Simulation summary

Q: What does r2SCAN meta-GGA give for Au6LiAg in No. 65 (under uniaxial strain of -1.5% in the [010] direction)?
A: The maximum first-shell Ag–neighbour separation r_max is 2.896 Å and the mean transverse normal strain is 0.686 %.

Q: What does HSE06 hybrid DFT give for AlBN2 in No. 160 (under uniaxial strain of +1.5% in the [0001] direction)?
A: The calculated direct gap Eg,dir is 5.134 eV.

Task: estimate the MACE-MPA-0+D3(BJ) (machine-learned potential) result for YAlCO in P63mc.
Answer: VRH shear modulus G 93.52 GPa, E_VRH 233.9 GPa, single-crystal elastic constant C11 296.2 GPa, single-crystal elastic constant C12 98.75 GPa, single-crystal elastic constant C13 98.77 GPa and single-crystal elastic constant C33 230.6 GPa

Task: estimate the mBJ result for LuAgS2 in C2.
Answer: hole effective mass mh* harmonically averaged over directions 0.754 m0

Task: estimate the r2SCAN-L result for ScTiSnN in No. 164.
Answer: E_f -1.2 eV atom⁻¹

Task: estimate the evGW0@r2SCAN result for Bi2WO6 (bismuth tungsten oxide) in No. 41 (under uniaxial strain of -1.5% in the [010] direction).
Answer: calculated direct gap Eg,dir 3.690 eV

Q: What does rev-vdW-DF2 give for In2SeBr4 in I4/mmm (remark: doubtful)?
A: The electron effective mass is 0.58 m0.

Task: estimate the GGA-PBEsol result for Ra2ZrSnO6 in No. 225 (biaxially strained by +2% in the (001) plane, cell otherwise fixed).
Answer: strain energy 12.76 meV atom⁻¹ and ⟨σ∥⟩ (tension positive) 6.580 GPa

Task: estimate the r2SCAN meta-GGA result for NbRhPtPd in No. 119.
Answer: atomic volume 15 Å³/atom

Task: estimate the r2SCAN meta-GGA result for GeMg4SeTe4 in No. 139 (pressurized to 4 GPa).
Answer: unit-cell parameter a 4.065 Å, unit-cell parameter c 28.87 Å, mass per unit volume 5.286 g/cm³, ⟨dNN⟩ 2.826 Å and average distance from the Ge site to its 6 nearest neighbors 2.880 Å

Task: estimate the MACE-MPA-0 (machine-learned potential) result for WMo2Pt in No. 131.
Answer: atomic volume 16 Å³/atom

Task: estimate the vdW-DF2 result for Ru4C2SSe in No. 187.
Answer: average DOS within approximately ±0.2 eV of the Fermi level 0.787 states/eV per atom